{"formula": "Ag3CuCl4", "sg": "I-42m", "xc": "r2SCAN+rVV10", "electron effective mass in the ab plane [mₑ]": 0.27, "electron effective mass along the c axis [mₑ]": 0.33}
{"formula": "CaNiPdAs2", "sg": "I-4m2", "xc": "r²SCAN", "atomic volume [Å3/atom]": 18}
{"formula": "Ba2MnUO6", "sg": "Fm-3m", "xc": "r2SCAN+U", "absolute value of the spin moment μ_S at the Mn site (SOC included) [μB]": 4.16, "absolute value of the spin moment μ_S at the U site (SOC included) [μB]": 0.20, "net spin magnetic moment including spin–orbit interaction [μB per formula unit]": 4.98}
{"formula": "V2GaN", "sg": "P63/mmc", "xc": "r²SCAN", "magnitude of the Ga quadrupole coupling constant [MHz]": 56.2, "highest pure quadrupole resonance frequency of gallium [MHz]": 28.2, "nitrogen electric field gradient (V_zz) [×10²¹ V/m²]": 0.38, "EFG asymmetry (N)": 0.25, "magnitude of the N quadrupole coupling constant [MHz]": 0.189, "highest pure quadrupole resonance frequency of nitrogen [MHz]": 0.154}
{"formula": "LaPd3Ga4", "sg": "P4/mmm", "xc": "r²SCAN", "average Bader charge of La [e]": 1.62, "average Bader charge of Pd [e]": -0.98, "average Bader charge of Ga [e]": 0.33}
{"formula": "K3Y2RhO6", "sg": "C2/m", "xc": "HSE06", "calculated band gap [eV]": 3.8}
{"formula": "YZnInTe3", "sg": "Pnma", "xc": "r2SCAN+rVV10", "average Bader charge of Y [e]": 1.84, "average Bader charge of Zn [e]": 0.48, "average Bader charge of In [e]": 0.60, "average Bader charge of Te [e]": -0.97}
{"formula": "Ti5AuIn2", "sg": "I4/mmm", "xc": "r²SCAN", "formation energy per atom [eV per atom]": -0.3}
{"formula": "YAsO3", "sg": "R3m", "xc": "r²SCAN", "C11 [GPa]": 152, "C12 [GPa]": 101, "C13 [GPa]": 52.9, "C33 [GPa]": 63.0, "C44 [GPa]": 19.8, "C14 [GPa]": 8.0}
{"formula": "Ba2Co(SeO3)2Cl2", "sg": "Pnnm", "xc": "r2SCAN+U", "5p-projected electron count per Ba site in the occupied bands": 6.0, "VBM-referenced center of mass of the occupied Ba 5p partial DOS [eV]": -10.81, "3d-projected electron count per Co site in the occupied bands": 7.2, "VBM-referenced center of mass of the occupied Co 3d partial DOS [eV]": -2.28, "4p-projected electron count per Se site in the occupied bands": 2.1, "VBM-referenced center of mass of the occupied Se 4p partial DOS [eV]": -4.96}
{"formula": "Cr3Se4", "sg": "P-3m1", "xc": "r2SCAN+rVV10", "optical dielectric constant (real part, 633 nm)": 4.9, "dielectric loss factor ε″ at 633 nm wavelength": 6.3}
{"formula": "Sr2Au2Ga", "sg": "C2/c", "xc": "r²SCAN", "C11 [GPa]": 59.6, "C12 [GPa]": 30.2, "C13 [GPa]": 44.4, "C22 [GPa]": 75.0, "C23 [GPa]": 44.1, "C33 [GPa]": 74.1}
{"formula": "Mg6AgIn5", "sg": "Cmmm", "xc": "r²SCAN", "DOS at the Fermi level [per eV per atom]": 0.36}
{"formula": "Rb3Cu8S6", "sg": "C2/m", "xc": "r²SCAN", "Cu–S nearest-neighbor distance [Å]": 2.20, "Rb–S nearest-neighbor distance [Å]": 3.30}
{"formula": "LaPt2Zn", "sg": "R-3m", "xc": "r²SCAN", "width of the photon-energy range with hyperbolic dispersion [eV]": 0.00, "average interband ε₂ between 800 and 2500 nm": 36}
{"formula": "C10H8Cl2N2S2Si", "sg": "P-1", "xc": "r2SCAN+SOC", "r²SCAN bandgap including SOC [eV]": 2.73}